DFT results

| Compound | Space group | System | Functional | Result |
|---|---|---|---|---|
| trigonal TlSbO<sub>3</sub> | P-31c | - | DFT-r2SCAN | static ε<sub>r</sub> 9.6 |
| Chevrel phase Mo<sub>6</sub>LiS<sub>8</sub> | - | wavelength: 555, thickness: 200 | DFT-PBEsol | color coordinate b* 1; chroma 1; planar-surface α<sub>s</sub> 57 %; luminous transmittance in daylight (200 nm film) 0.0 %; width of the photon-energy range with indefinite permittivity 0.00 eV; polarization contrast in reflectance at 555 nm 1 points |